Computed values

amorphous 3:1:1 indium-gallium-zinc oxide, Ga atom (bonded to 4 O; 3.67 Å from the defect) at interstitial H (charge -1; as H on metal; nearest metals Zn at 1.6 Å, In at 2.0 Å, In at 2.7 Å, Ga at 3.1 Å and In at 3.4 Å) by HSE06 on r2SCAN geometries (remark: such values missed their lab check; a learned potential made the glass; usually not the lowest form at this charge) => quadrupole coupling C_Q of ⁷¹Ga -12.1 MHz
AlN(10-10), with one NH2 on each top Al and one H on each top N, Si atom (in C4H13N2Si; bonded to H and 2 N, and to N of the surface) of the adsorbed product of the step N-H* + SiH(NMe2)3 → N-SiH(NMe2)2* + HNMe2, coverage 1.08 per nm² by r2SCAN on r2SCAN+rVV10 geometries (remark: the product may have lower forms) => Bader charge of Si (ground state) 2.98 e, Bader charge of Si (with the core hole, counting its charge) 2.76 e, adsorbate's gain of Bader electrons with the core hole (which overstates the charge transfer) 0.32
regular Si–Si bond with a single additional H atom, near the SiO2/unstrained Si0.5Ge0.5(001) interface, 0.7 Å deep in Si0.5Ge0.5, measured from interface 2 by r²SCAN (remark: one site in one model; the passivant doesn't stay bonded at the defect; the same calculation in HSE06 missed its lab check) => transition level above valence band of Si0.5Ge0.5 (+1/-1) 0.31 eV
Si(100)-(2×1):H surface (initially one H per dimer atom) with HCl added at a coverage of 2.5 nm⁻², recoil ejection of SiHCl from the surface, whole SiHCl group kicked along the outward surface normal, 2 Si–Si bonds to the surface, group's Si atom 3.12 Å below the topmost atom, 1.18 nm² cell, 0 K by r2SCAN molecular dynamics (remark: this method missed its lab check on differences between elements' cohesive energies; the threshold for a recoil of one of its atoms alone could be quite different) => threshold recoil energy 6.94 eV, ratio of the threshold recoil energy to the frozen-atom removal energy 1.50